First-principles data

amorphous SiO₂ with 4.1 OH/nm², tris(acetylacetonato)iridium adsorbed on a full inhibitor layer of (dimethylamino)trimethylsilane (bound by SiMe3(NMe2) + H* → SiC3H9* + C2H7N; 2.8 per nm²), less one molecule per cell,, 10 Pa gas pressure, 1.45 nm² cell by transition-state theory on optB88-vdW//r2SCAN+rVV10 (remark: not checked against measurements; one patch of a glass that a learned potential made; the slab has a lower form; with estimated vibrations) => base-10 logarithm of the equilibrium fractional coverage of the intact adsorbate at 250 °C, without reactions -5.0